Calculated properties

| Formula | Space group | Case | Theory | Remark | Result |
|---|---|---|---|---|---|
| AlI3* → AlI2* + I* on Al/Sc-terminated Al3Sc(111) with 3.0 (Cp) per nm² already adsorbed | - | 2.03 nm² cell | r2SCAN+rVV10//rev-vdW-DF2 | the same calculation in rev-vdW-DF2 missed its lab check on clean surfaces' barriers; an adsorbed state may be short-lived; may include a further rebuilding of the surface | forward activation barrier from the adsorbed reactant 0.57 eV |
| reaction Co(Me-amd)2* → Co(CH3NC(CH2)NCH3)(Me-amd)* + H* on Si-terminated CoSi2(111) precovered with 8.1 Cl per nm² | - | 1.49 nm² cell, Me-amd: N,N'-dimethylacetamidinate | rev-vdW-DF2 | this method missed its lab check on clean surfaces' barriers; the surface itself rearranges; includes a transfer of charge that depends on the cell, and is probably overstated | forward activation barrier from the adsorbed reactant 2.52 eV |
| InAl3P4 | No. 215 | platinum interstitial (Pt_i), an ordered alloy | r2SCAN with HSE06 band edges | a lower state may be missing; spin-orbit coupling matters here, and is left out; less sure for a partly filled d or f shell; a charge may not be stable; the host's gap may be too narrow | (+2/+1) level relative to the valence band maximum 0.15 eV; (+2/+1) level's depth below the conduction band minimum 2.25 eV |
| interstitially incorporated Li in amorphous Ru50Zr50 | - | relaxed from the largest voids, mean over sites | r2SCAN | not checked against measurements; a learned potential made the glass | solution energy with bulk lithium as the reference state 0.53 eV; saddle-point energy of the lowest-barrier hop relative to bulk Li 1.41 eV |
| indium substituting for aluminum near the interface of amorphous Al2O3 on amorphous InGaZn4O7 | - | 0.3 Å into the amorphous Al2O3 from interface 2, at a site bonded to 4 O | TASK | one site in one model; shallow levels aren't counted | stable charge state q for any EF in the a-InGaZn4O7 gap 0.00 e |
| amorphous InGaZnO_x (In/Ga/Zn molar ratio 5/1/3) | - | Zn atom (bonded to 4 O; 3.87 Å from the defect) at an O vacancy holding two H (charge +2; as one H on metal and a hydroxyl; the missing O was bonded to 2 In, 1 Ga and 1 Zn; nearest metals In at 2.2 Å, Zn at 2.2 Å, In at 2.3 Å, Ga at 2.3 Å and In at 3.4 Å) | HSE06 on r2SCAN geometries | such values missed their lab check; a learned potential made the glass | C_Q (e²qQ/h) of ⁶⁷Zn 28.1 MHz |
| O vacancy with 2 added H atoms near the amorphous HfO2/amorphous SiO2 interface | - | 1.5 Å into the amorphous SiO2 from interface 1 | HSE06 | one site in one model; not checked against measurements | ΔE of the passivation reaction with H2 molecules as reference, EF = midgap of a-HfO2 (ΔE < 0 exothermic) -0.59 eV |
| Langmuir–Hinshelwood step Al(CH3CH(CH2)CH3)* + H* → Al* + CH3CH(CH3)CH3* on RuAl(110) (Al/Ru termination) | - | - | harmonic transition-state theory on RPBE//rev-vdW-DF2 | - | log10(kf/s⁻¹) at 200 °C, per site at unit coverages -7.2; log10(kf/s⁻¹) at 300 °C, per site at unit coverages -3.7; log10(kf/s⁻¹) at 400 °C, per site at unit coverages -1.2; log10 of the reverse rate constant in s⁻¹ at 300 °C, per site at unit coverages 0.7 |
| aqueous cleavage of the Si-O bond of SiF-O at a corner of the cage Si4O6, whose other corners bear H (a cluster model of SiO2) by water (helped by H3PO4) | - | 3 further explicit waters, etchant at 1 mol/L, associative path | B3LYP-D4/C-PCM | this method missed its lab check | free energy rise between the two structures that determine the ωB97M-V barrier (25 °C) 15.0 kJ/mol |
| Si2CN4 | No. 41 | bismuth at the silicon position (Bi_Si) | G0W0@r2SCAN + r2SCAN relaxation energies | spin-orbit coupling matters here, and is left out; a charge may not be stable; an unsure finite-size correction; the carriers may be the host's own; the host's gap may be too narrow; not converged with the cell's size; not checked against measurements | (-2/-3) level relative to the valence band maximum 6.37 eV |
| short-circuited Au(001)/PbZr0.5Ti0.5O3(001)/Au(001) capacitor with a tetragonal P4mm film | - | 17 cation planes thick, ending in (Zr,Ti)O2, ordered alloy, fcc Au strained to fit the film, abrupt single-domain model, at the interface that the polarization points toward | r2SCAN+rVV10 | not checked against measurements | interface distance d from the film's terminal cations to the electrode's first atomic layer 2.39 Å; buckling of the first electrode layer 0.00 Å; areal Bader charge density of the nearer half of the electrode -2.42 e/nm²; average Bader charge of the film's outermost O atoms -1.24 e; maximum vertical offset Δz of the film's O from its outermost cations (positive toward the electrode) -0.41 Å |
| silicon–silicon bond cleavage of SiH3–SiH3 by water in aqueous solution, modelling silicon | - | no further explicit waters, etchant at 1 mol/L, direct path with no adduct | ωB97M-V/C-PCM//B3LYP-D4 | this method missed its lab check; a structure keeps a stray imaginary mode | G_rel of the reactant complex (RC) at 25 °C, with the infinitely separated reactants set to zero 13.2 kJ/mol |
| amorphous In-Ga-Zn oxide (In:Ga:Zn = 3:1:1) | - | Zn atom (neighbours O at 1.99, 2.01 and 2.04 Å; H at 1.63 Å; nearest metal Zn at 3.16 Å; 1.63 Å from the defect) at interstitial H (charge -1; as H on metal; nearest metals Zn at 1.6 Å, In at 2.3 Å, In at 2.6 Å, Zn at 3.7 Å and Ga at 3.7 Å) | LAK ΔSCF on r2SCAN geometries | not checked against measurements; a learned potential made the glass; usually not the lowest form at this charge; includes a lasting rearrangement of the glass; without the cell's charged background, about 0.2 eV higher per unit of positive charge | Zn 2p core-level shift (CLS) from the mean Zn binding energy in the pristine film 0.00 eV |
| reaction Ti(N(CH3)2)2Cl2* + SiCl3* → Ti(N(CH3)2)2Cl* + SiCl4* on Si/Ti-terminated Ti5Si3(0001) | - | - | RPBE//rev-vdW-DF2 | the program warned about an electronic state; the barrier may be far too high, as the path may not begin at the reactant's lowest pose; further bonds break past the saddle | barrier height from the separately adsorbed reactants 2.07 eV |
| H-covered Ge(110) surface, apart from the reacting sites | - | reaction C2H2(g) → C2H2* (addition to dangling bonds; one C atom bonds to each site) at two top atoms that face each other across a trough (bare Ge and bare Ge), 1.36 nm² cell | rev-vdW-DF2//r2SCAN+rVV10 | not checked against measurements | E_ads before reaction (negative = bound) -0.31 eV; E(product) − E(separated reactants) -2.54 eV |
| H out-diffusion at the Si/Ti-terminated TiSi(210) surface | - | axes b < c < a, the most weakly bound atom of an adsorbed layer of 10.3 H atoms/nm² (10 per cell), with the others left on the surface, from its most stable site up to 2.15 Å deep to that on the surface, no tunneling | BEEF-vdW + harmonic transition-state theory on rescaled rev-vdW-DF2 geometries and vibrations | not checked against measurements; the saddle leads to a state with another adatom moved | log₁₀[k(200 °C)/s⁻¹] 6.7; log₁₀[k(300 °C)/s⁻¹] 7.8; log₁₀[k(400 °C)/s⁻¹] 8.6 |
| W | No. 229 | ordered Os-for-W substitution (1 per 16 W sites), neutral W15Os cell of symmetry Pm-3m, in tension along [100], other stresses relaxed | RPBE | not checked against measurements; earlier instabilities weren't tested | tensile σ_ideal (first true-stress peak) 24.0 GPa; nominal tensile strain at the stress maximum 12.5 %; solute-induced relative change in the host's ideal strength in tension -12.5 % |
| Ge diffusion along the Σ11 (113)[1-10] symmetric tilt grain boundary in fcc Ir | - | - | RPBE | the same calculation in r2SCAN missed its lab check | energy of substitutional Ge relative to the lowest-energy Ge configuration there 0.00 eV; relative energy of the substitutional Ge–vacancy pair on Ir sites, referenced to the most stable Ge state there 0.95 eV |
| gas-phase DEA pathway from AsH2(NiPr2) to the fragment anion NiPr2⁻ and its neutral counterpart AsH2 | - | - | PBE0-D3(BJ)//ωB97X-D3(BJ) | not checked against measurements | 0 K thermochemical limit for the reaction 1.45 eV |
| cubic ZnS | - | magnesium interstitial (Mg_i), in the lowest form on its migration path | HSE06 | a rival form or path lies close; not checked against measurements | V_rel (q = +2, EF = VBM) 26.3 Å3; Ω_rel for q = +2 with EF at the conduction-band minimum 46.6 Å3 |
| C-type Sc2O3 | - | complex formed by nitrogen at the oxygen position and zirconium at the scandium position (N_O–Zr_Sc), in its lowest form at each charge | HSE06 | the supercell may bias an open shell's anisotropy; not checked against measurements | lowest principal elastic dipole moment at charge +1 and EF = Ev (positive sign: defect expands the lattice) 3.4 eV; middle eigenvalue of the elastic dipole tensor, charge state +1, EF at the valence band maximum (positive for lattice expansion) 4.5 eV; highest elastic dipole principal value for the defect with charge +1, Fermi level at the top of the valence band (expansion positive) 6.2 eV |
| Zn and Ti co-doped wurtzite AlN (16.7% and 16.7% of cation sites, respectively) | - | (0001) film at +3% biaxial strain, one quasi-random Al32Zn8Ti8N48 cell, lowest unconstrained path found for polarization reversal in 48 formula units | PBEsol | not checked against measurements | activation barrier for ferroelectric switching 62.0 meV per formula unit |
| α-cristobalite SiO2(101) with 4.9 NH2 per nm² | - | etch step (*O)SiF3 + Cl2(g) → *OCl + SiClF3(g) (Cl2 breaking the last Si-O back bond; once the site has reacted with 2 HF), 1.63 nm² cell | r2SCAN+rVV10 | not checked against measurements; the surface is metastable, as it has a lower form | adsorption energy E_ads before reaction (negative = exothermic) -0.55 eV; reaction energy from separated reactants to separated products 1.52 eV; energy of reaction from infinitely separated reactants to surface-bound products prior to desorption 1.16 eV; E_des of the gaseous product 0.37 eV |
| Lu on Mo's site in free-standing monolayer 2H-MoS2 | - | - | r2SCAN+rVV10 + SOC | such values missed their lab check | (+1/0) level relative to the valence band maximum -0.19 eV; (+1/0) level's depth below the conduction band minimum 1.92 eV; (+1/0) charge transition level relative to the vacuum level -6.32 eV; (0/-1) level relative to the valence band maximum 0.73 eV; (0/-1) level's depth below the conduction band minimum 1.00 eV; (0/-1) charge transition level relative to the vacuum level -5.39 eV |